According to HISS, near-interface Zn_Al in an a-Al2O3/a-InGa3Zn2O8 stack (distance to interface 1 = 5.2 Å, in a-Al2O3, O coordination number 6) (remark: one site in one model; shallow levels aren't counted) has a stable charge with the Fermi level at the VBM of amorphous InGa3Zn2O8 of 0.00 e and a stable charge with the Fermi level at the CBM of amorphous InGa3Zn2O8 of -1 e.